Calculated properties

first transition state in the aqueous cleavage of the Si-C bond of Si(OSiH3)(OH)2-CH3 (a cluster model of a low-k organosilicate) by acid hydrolysis with H3O⁺, 3 further explicit waters, etchant at 1 mol/L, dissociative path; at this point: Si-C breaks and H transfer | ωB97M-V/SMD//B3LYP-D4 | WBI of the Si–C bond to the leaving group 0.45 | charge of the central Si in Knizia's intrinsic atomic orbital scheme 1.93 e | partial charge on the leaving carbon from intrinsic atomic orbital analysis -0.92 e
rutile TiO$_2$ supercell (8 formula units) with 1 Zr substituting for Ti, (101) film clamped to the lattice of SnO2, space group P1 | r2SCAN+rVV10 (remark: not checked against measurements; for one orientation of the dopants) | Zr effective coordination number 6 | greatest distance of any Zr atom from its ideal site 0.04 angstrom | greatest distance of any O atom from its ideal site 0.16 angstrom
C54 TiSi$_2$ with Sn substituted on Si sites at the (011) twin boundary, one solute atom per 1.13 nm², with a the shortest axis and c the longest | PBEsol (remark: not checked against measurements) | energy of the solute at its most stable segregation site minus that on a substitutional site in bulk TiSi$_2$ -0.12 eV
4H-carborundum, V$_{C}$-H$_{i}$ associate, 4H polytype, charge +1, on the C site with 4 Si at 1.89 Å, atom: C with 4 Si at 1.88 to 1.91 Å, 3.0 Å from the defect | r2SCAN ΔSCF (remark: such values missed their lab check) | C 1s XPS chemical shift vs. the equivalent site in the defect-free crystal 0.68 eV | C 1s core-level binding energy shift relative to the average over C sites in the perfect crystal 0.66 eV | initial-state C 1s binding-energy shift with respect to the corresponding site in the pristine crystal 0.82 eV | screening contribution to the C 1s binding-energy shift with respect to the corresponding site in the pristine crystal -0.14 eV